r²SCAN+rVV10 predicts that SrNiH6(11-20) (R-3m, rhombohedral) (9.3 Å thick film) has an EA of 3.50 eV. DFT-PBEsol predicts that Fe4CoSb4 (I4/m) has a calculated bandgap energy of 0.00 eV. SevenNet-0 (machine-learned potential) gives Hf2Ta6Si3Ge (C2) a ΔHf of -0.57 eV/atom. PET-OMat-S+D3(BJ) (machine-learned potential) predicts that Hg2ZnSeTe2(010) (Cm, monoclinic) (6.6 Å thick film) has an E_surf of 0.35 J/m2. DFT-PBEsol predicts that Co2AgCu(11-20) (R3m, rhombohedral) (7.8 Å thick film) has a total magnetic moment per atom of 0.85 μ_B/atom. DFT-PBEsol gives the neutral La(Ba) defect in Ba2LaZrO6 (C2/m, monoclinic) (30-atom supercell, referenced to the pure elements) an E_f of -3.39 eV. r²SCAN+D3(BJ)-ATM predicts that the Na(Ti) defect (7-fold site) in Ti5Se4 (I4/m, tetragonal) (doped with 6.67% sodium) has a density of electronic states g(E) within roughly 0.4 eV on either side of the Fermi level of 0.748 states/eV per atom. DFT-PBEsol predicts that the (110) surface of CaPtAl4 (Cmcm) (4.0 Å film) has a WF of 3.81 eV. DFT-HSE06 predicts that Nb5Au (Cmmm) has a ΔHf of -0.07 eV/atom. DFT-PBEsol gives Pb12S10TeSe (C2/m, monoclinic) (remark: doubtful: the gap is so narrow that the bands may be inverted) an electron effective mass m* of 0.12 m_0. DFT-HSE06 gives the C(N) defect in La3NTe3 (C2/m, monoclinic) (substitution level 1/4) (remark: doubtful: it includes the strain energy of another functional's geometry) a substitution energy of 3.89 eV. HSE03 predicts that the Ag(Ru) defect in RuRh4Al5 (P4/mmm, tetragonal) (substitution level 1/4) has a density of electronic states g(E) within roughly 0.4 eV on either side of the Fermi level of 0.181 states/eV per atom. DFT-r2SCAN predicts that wolframite-type gallium orthotantalate(001) (P2/c, monoclinic) (9.9 Å thick film) has an E_surf of 1.58 J/m2. DFT-PBEsol predicts that ZrNbO4 (C2/m) has a ΔHf of -2.97 eV/atom. r²SCAN+D4 predicts that HgBi2(11-20) (P-3m1, trigonal) (9.0 Å thick film) has a calculated direct band gap of 0.706 eV. DFT-r2SCAN gives HfZrPt2GaBi (I-4) an electron effective mass m* of 0.77 m_0.